DFT results

crystal	symmetry	case	method	remark	volume [Å³/atom]
orthorhombic BiNa2Rb	Pmmn, #59	-	SG4	-	37.6
monoclinic V2LuO6	C2/m, #12	-	DFT (PBEsol)	-	14.0
MnAl2TiO6	R3	+1% biaxial strain in the (0001) plane	r2SCAN meta-GGA	not the ground state	9.6
monoclinic Zn8Cd3	C2/m, #12	-	DFT (PBEsol)	-	16.5